Within LAK on r2SCAN geometries, an O atom (bonded to 2 In, 1 Ga and 1 Zn; 3.38 Å from the defect) at an O vacancy (charge +2; the missing O was bonded to 1 In, 1 Ga and 1 Zn; nearest metals Zn at 2.1 Å, In at 2.5 Å, Ga at 3.0 Å, Ga at 3.1 Å and Ga at 3.5 Å) in amorphous InGaZnO4 (cooled at 270 K/ps) (remark: such values missed their lab check; a learned potential made the glass) is found to have an electric quadrupole coupling constant C_Q of the O-17 nucleus of -3.46 MHz.
An O atom (bonded to 3 In; 3.13 Å from the defect) at an O vacancy holding two H (charge 0; as two H on metals; the missing O was bonded to 3 In and 1 Ga; nearest metals In at 2.2 Å, In at 2.2 Å, In at 2.2 Å, Ga at 2.3 Å and In at 3.1 Å) in amorphous oxide with a metal composition of In:Ga:Zn = 4:1:1 was studied in r2SCAN (remark: such values missed their lab check; a learned potential made the glass), where its electric quadrupole coupling constant C_Q of the O-17 nucleus equals 5.56 MHz and its EFG tensor asymmetry equals 0.54.
Within HSE06 on r2SCAN geometries, an O atom (bonded to 4 In at 2.09 to 2.22 Å) in amorphous oxide with a metal composition of In:Ga:Zn = 10:1:1 (quenched structure 2, no defects) (remark: such values missed their lab check; a learned potential made the glass) is found to have an electric quadrupole coupling constant C_Q of the O-17 nucleus of 1.83 MHz.
An O atom (bonded to 3 Ga; to 4 Ga without the defect; 2.63 Å from the defect) at an O vacancy (charge +2; the missing O was bonded to 3 Ga; nearest metals Ga at 2.1 Å, Ga at 2.4 Å, Ga at 3.0 Å, Ga at 3.2 Å and Ga at 3.5 Å) in amorphous Ga2O3 was studied in r2SCAN (remark: such values missed their lab check; a learned potential made the glass; the structure isn't a minimum in HSE06; includes a lasting rearrangement of the glass), where its electric quadrupole coupling constant C_Q of the O-17 nucleus equals 6.32 MHz and its EFG tensor asymmetry equals 0.54.